First-principles data

With HSE06, we obtain for tetragonal SrRhAuGa$_{2}$(110) surface [P4/nmm] (t$_{film}$ = 8.7 Å) a WF of 3.68 eV.
With LDA, we obtain for tetragonal Nb$_{8}$Au(110) surface [I4/mmm] (t$_{film}$ = 20.5 Å) a WF of 4.29 eV.
With HISS, we obtain for tetragonal ScAl$_{2}$Si(100) surface [I-4m2] (t$_{film}$ = 7.7 Å) a WF of 3.81 eV.
With r2SCAN, we obtain for tetragonal V$_{2}$RhGa(100) surface [I4/mmm] (t$_{film}$ = 10.3 Å) a WF of 4.63 eV.
Calculations on tetragonal Ti$_{4}$FeZn(110) surface [P4/mmm] (t$_{film}$ = 4.2 Å) with PBEsol yield a WF of 4.07 eV.
Calculations on a (010) film of Pd8AgZn2 (about 10 Å thick (on the ordered crystal's own axes), with Pt for the outermost Pd) with r2SCAN yield a WF of 5.25 eV.
With vdW-DF3-opt1, we obtain for the (001) surface of MgZr [P4/nmm] (9.5 Å film) a WF of 3.53 eV.
Calculations on rhombohedral Cu$_{6}$Al(0001) surface [R-3m] (t$_{film}$ = 14.3 Å) with WC yield a WF of 4.77 eV.
With HSE06, we obtain for tetragonal Hf$_{4}$ZnGa(101) surface [P4/mcc] (t$_{film}$ = 6.1 Å) a WF of 3.77 eV.
Calculations on the (110) surface of MgScNi [P4/mmm] (6.7 Å film) with LDA yield a WF of 3.73 eV.
With HSE06, we obtain for a film with its surfaces parallel to the (10-11) planes of Mg$_{2}$LaAs$_{2}$ (~10 Å thick, indexed on the ordered crystal's axes, outermost As replaced by Bi) a WF of 4.46 eV.
With PBEsol, we obtain for cubic PdNiZnIn(110) surface [F-43m] (t$_{film}$ = 4.3 Å) a WF of 4.49 eV.
Calculations on trigonal Sc$_{2}$C(11-20) surface [P-3m1] (t$_{film}$ = 9.9 Å) with SOGGA yield a WF of 2.99 eV.
With GAM, we obtain for rhombohedral Zr$_{3}$C(11-20) surface [R-3m] (t$_{film}$ = 9.7 Å) a WF of 3.10 eV.
Calculations on monoclinic Pd$_{5}$Se(100) surface [C2/m] (t$_{film}$ = 7.7 Å) with r²SCAN+SOC yield a WF of 4.91 eV.
Calculations on the (10-10) surface of RhCu5 [R32] (5.1 Å film) with r²SCAN+SOC yield a WF of 4.47 eV.